DFT results

| compound | symmetry | system | method | remark | result |
|---|---|---|---|---|---|
| Ta$_6$W$_5$Ru | Immm | (001)-oriented surface, 20.3 Å film | PBEsol | doubtful | DOS within ~0.2 eV of E$_F$ 0.610 states/eV per atom |
| LaNiAgSi2 | P4/nmm | (100) surface, 6.3 Å film | r2SCAN+rVV10 | doubtful | DOS within ~0.2 eV of E$_F$ 0.668 states/eV per atom |
| LaRu$_2$Ge$_2$ | I4/mmm | - | WC | - | DOS within ~0.2 eV of E$_F$ 0.444 states/eV per atom |
| Co$_2$NiCu$_2$ | I4mm | (110)-oriented surface, 6.9 Å film | r2SCAN | - | DOS within ~0.2 eV of E$_F$ 0.793 states/eV per atom; spin polarization near E$_F$ -66.59 %; maximum site-projected spin moment 2.041 Bohr magnetons |
| PdNiSn | - | (010) film, about 9 Å thick (on the ordered crystal's own axes) | r2SCAN | - | DOS within ~0.2 eV of E$_F$ 0.563 states/eV per atom |
| Sc$_4$Ru$_3$Si | P4/mmm | (110)-oriented surface, 6.9 Å film | HSE06 | - | DOS within ~0.2 eV of E$_F$ 0.549 states/eV per atom |
| Zr$_2$Zn$_3$ | Cmcm | (001)-oriented surface, 6.3 Å film | HSE06 | - | DOS within ~0.2 eV of E$_F$ 0.795 states/eV per atom |
| EuPtGe$_3$ | I4mm | - | PBEsol | doubtful | DOS within ~0.2 eV of E$_F$ 0.648 states/eV per atom; spin polarization near E$_F$ 48.14 % |
| Ba2AgCu | R3m | (11-20) surface, 9.2 Å film | SG4 | - | DOS within ~0.2 eV of E$_F$ 0.732 states/eV per atom |
| MgHf$_4$InN$_2$ | P$\bar{6}$m2 | (11$\bar{2}$0)-oriented surface, 4.8 Å film | r2SCAN | - | DOS within ~0.2 eV of E$_F$ 0.702 states/eV per atom |
| AuIn | - | (001) film, about 13 Å thick | r2SCAN | doubtful | DOS within ~0.2 eV of E$_F$ 0.347 states/eV per atom |
| Mg$_8$Bi | I4/mmm | (100)-oriented surface, 4.9 Å film | LDA | doubtful | DOS within ~0.2 eV of E$_F$ 0.650 states/eV per atom |
| Y$_2$ScIn$_2$ | P4/mbm | - | TASK | - | DOS within ~0.2 eV of E$_F$ 0.601 states/eV per atom |
| YAg$_8$ | I4/mmm | - | optB86b-vdW | - | DOS within ~0.2 eV of E$_F$ 0.429 states/eV per atom |
| Ba$_3$Ag$_2$Sn$_2$ | C2/m | - | r2SCAN+SOC | - | DOS within ~0.2 eV of E$_F$ 0.567 states/eV per atom |
| Ti$_2$Ge | P4/nmm | (001)-oriented surface, 14.2 Å film | optB88-vdW | - | DOS within ~0.2 eV of E$_F$ 0.863 states/eV per atom |
| Sc$_2$ZrIn | I4/mmm | (100)-oriented surface, 6.6 Å film | PBEsol | - | DOS within ~0.2 eV of E$_F$ 1.806 states/eV per atom |
| Pt10GeSi4 | C2/m | (100) surface, 10.2 Å film | r2SCAN | - | DOS within ~0.2 eV of E$_F$ 0.333 states/eV per atom |
| Nb$_5$Al$_3$ | - | (101) film, about 11 Å thick, with Ta for the outermost Nb | HSE06 | - | DOS within ~0.2 eV of E$_F$ 0.619 states/eV per atom |
| AgCuGa$_4$ | P4/mmm | (101)-oriented surface, 10.2 Å film | EV93 | - | DOS within ~0.2 eV of E$_F$ 0.354 states/eV per atom |
| NbPt3 | Pmmn | (100) surface, 6.8 Å film | HSE06 | - | DOS within ~0.2 eV of E$_F$ 0.291 states/eV per atom |
| LuPb2 | I4/mmm | (100) surface, 11.5 Å film | MS0 | - | DOS within ~0.2 eV of E$_F$ 0.841 states/eV per atom |
| BaCaCuO$_3$ | C2/m | (100)-oriented surface, 18.6 Å film | r2SCAN | - | DOS within ~0.2 eV of E$_F$ 0.113 states/eV per atom |
| Au$_3$Cu | R$\bar{3}$m | (11$\bar{2}$0)-oriented surface, 7.1 Å film | HSE06 | - | DOS within ~0.2 eV of E$_F$ 0.228 states/eV per atom |